Calculated properties

At the r2SCAN+rVV10 level, Sr₂LaInN (P4/mmm) shows a Vzz(N) of -4.08 ×10²¹ V/m², a nitrogen electric field gradient (EFG) asymmetry parameter of 0.00, a N NQCC (absolute value) of 2.02 MHz and a highest-frequency N NQR line of 1.51 MHz.